Within HSE12s, the (010) surface of LaSeO3F (P21/m) (14.7 Å film) (remark: doubtful: the cells may differ in a second way, such as a distortion that only some of them made, so their differences needn't come from the stated change) is found to have an ionization potential of 7.5 eV.